{"compound": "amorphous InGaZnO4 (a-InGaZnO4)", "system": "Ga atom (bonded to 3 O and 2 H; to 4 O without the defect; 1.69 Å from the defect) at an O vacancy holding two H (charge 0; as two H on metals; the missing O was bonded to 2 Ga and 1 Zn; nearest metals Ga at 1.7 Å, Ga at 1.9 Å, Zn at 2.0 Å, Zn at 3.8 Å and In at 3.9 Å)", "method": "HSE06 on r²SCAN geometries", "remark": "such values missed their lab check; a learned potential made the glass", "quadrupole coupling C_Q of ⁷¹Ga [MHz]": 21.2}